## gaseous bis(benzene)molybdenum (Mo(C6H6)2), C atom (bonded to H, 2 C and Mo; one of 12 alike), single molecule in vacuum
r²SCAN ΔSCF on r²SCAN+rVV10 geometries results
remark: its lab check passed, but lacked some of these elements
binding energy E$_b$ of the carbon 1s level with respect to the vacuum level on a scale anchored to one measured peak: 289.95 eV
XPS chemical shift of C 1s vs. C bonded to 4 H in CH$_4$(g): -0.89 eV
ΔBE_initial(C 1s) vs. C bonded to 4 H in CH$_4$(g): 0.98 eV
final-state relaxation contribution to the C 1s chemical shift from carbon bonded to 4 hydrogen atoms in the free CH$_4$ molecule: -1.87 eV

## non-crystalline Al$_3$O$_3$N, reaction Al-N + H2O → Al-OH + H-N of one molecule with one Al-N bond, at a representative 1.78 Å Al–N bond, with the attacked Al coordinated by 2 O and 2 N, and the leaving N by 4 Al at 94°, 110° and 116° to that bond
r²SCAN+rVV10 results
remark: a learned potential made the glass; other bonds change too; the attacked bond doesn't fully break
ΔZPE of reaction (vs. free molecule + bare glass): 0.14 eV

## ZrO$_2$:(Ta,N) in the polar Pca2₁ phase, 3.12% cation-site Ta and 1.56% anion-site N, at zero stress, single quasirandom Zr$_{31}$TaO$_{63}$N supercell without domain walls, tensor axes: 1 long axis, 3 along P (P = 0 in fluorite)
LDA results
remark: not checked against measurements
piezoelectric charge constant d33: -3.2 pm/V
piezoelectric charge constant d31: -1.0 pm/V
piezoelectric charge constant d32: -2.9 pm/V
piezoelectric charge constant d15: -2.3 pm/V
piezoelectric charge constant d24: 9.1 pm/V
d$_{33}$,f of a substrate-clamped film along the c axis: -4.51 pm/V

## Si(100)-(2×1), with one H on each dimer atom, Si atom (in SiH3; bonded to 3 H, and to Si of the surface) of the adsorbed product of the step Si-H* + SiH3(NiPr2) → Si-SiH3* + HNiPr2, coverage 0.85 per nm²
r²SCAN+rVV10 results
remark: the product may have lower forms
silicon–hydrogen bond length: 1.49 Å
Si–Si bond distance to the substrate surface: 2.34 Å
height h above the top non-H atom of the adsorbate-free slab: 2.2 Å

## monoclinic (P21/c) HfO2 with Ce on 6.25% of the cation sites, clamped to the polar phase's (001) plane at -1% biaxial strain, in its own lowest orientation, one quasi-random Hf30Ce2O64 cell
LDA results
remark: not checked against measurements
computed VBM–CBM gap (counting any defect levels): 2.37 eV

## 3C-SiC in F-43m, O on C's site, charge +2
PBEsol results
direction-independent on-site spring constant k of oxygen: 8.1 eV/Å²

## clean Ru(0001) surface, Se atom (bonded to 2 H, and to Ru of the surface) of intact adsorbed H2Se, 0.99 nm⁻² coverage
r²SCAN ΔSCF on r²SCAN+rVV10 geometries results
remark: its lab check passed, but had no case like this; its calibration, in a metal, may not carry over; at best metastable, as a reacted form is lower
binding energy E$_b$ of the selenium 3d5/2 level with respect to the Fermi energy after calibration to one experimental line: 56.10 eV

## corundum (Al$_2$O$_3$), O vacancy, charge +1, spin 1/2, about C2 symmetry, nucleus: O with 4 Al at 1.84 to 2.01 Å, 1.95 Å from the atom with the most spin, mean of 2 alike
r²SCAN on HSE06 geometries results
¹⁷O quadrupole coupling constant: 2.85 MHz
Voronoi atomic spin population ρ: 0.030 electrons